First-principles data

r²SCAN run on body-centred cubic molybdenum (111) substrate with a thin melt-quenched SiO2 coating, layer loading 39 atoms per square nanometre, mean of 2 model structures, 155 Å² cell in plane (remark: a learned potential made the layer) finished: average Mo-O bonding distance, added atoms to substrate atoms = 2.17 Å, average Mo-Si bonding distance, added atoms to substrate atoms = 2.74 Å
r²SCAN run on Mo/Si-terminated A15 Mo3Si(100) with 8.4 O atoms per nm², deposited at random and annealed, mean of 2 samples, 95 Å² surface cell finished: average Mo-O bonding distance, added atoms to substrate atoms = 2.08 Å, average Si-O bonding distance, added atoms to substrate atoms = 1.68 Å